Calculated properties

According to a mean-field microkinetic model on rev-vdW-DF2 (worse than guessing on published processes), the Rh(CH2CHCH2)3/HCOOH thermal ALD process for Rh on Rh(211) (doses: 10 Pa for 2 s then 100 Pa for 10 s, with 5 s purges) (remark: this model missed its lab check; every site acts as a step edge in the model; the precursor already loosens a ligand as it lands; the model has no sink for the precursor's carbon, so any that stays limits growth; no growth of Rh, with solid C favoured; that may be false, as this functional puts deposition too far uphill) has a net Rh growth per cycle at 100 °C of 0.00 atoms/nm² and a net Rh growth per cycle at 200 °C of 0.031 atoms/nm².